First-principles data

compound & space group & system & theory & remark & formation energy [eV/atom] \\
\hline
matlockite-type BaFBr & - & - & DFT (PBEsol) & - & -3.23 \\
trigonal Mn$_{3}$Cu$_{3}$Sn$_{2}$ & #164 & m/n superlattice, m = 2, n = 2 & DFT (PBE) & - & 0.09 \\
trigonal AlGaSb$_{2}$ & #156 & - & DFT (PBEsol) & - & -0.10 \\
MnP-type palladium monogermanide & - & - & r2SCAN meta-GGA & doubtful: it includes the strain energy of another functional's geometry & -0.42 \\
nickelous bromide & - & 2D form & PBE+D3(BJ) & - & -0.53 \\
tetragonal Mn$_{2}$NiCuBiSb & #115 & m/n superlattice, m = 2, n = 2 & DFT (PBE) & doubtful: it includes the strain energy of another functional's geometry & 0.15 \\
SrCaH4 & P4/nmm & 2 + 2 superlattice & PBE+D3(BJ) & - & -0.57 \\
orthorhombic NbCoPtAl & #47 & - & r2SCAN meta-GGA & - & -0.40 \\